* CuAu-I ordered In0.5Ga0.5As, Zr(i) defect, ordered alloy, lowest-energy configuration along the migration path: HSE06 (remark: not checked against measurements) trace of the relaxation volume tensor for q = +2, EF at the VBM 35.0 Å³, relaxation volume of the defect with charge +2, electron chemical potential at the CBM 68.2 Å³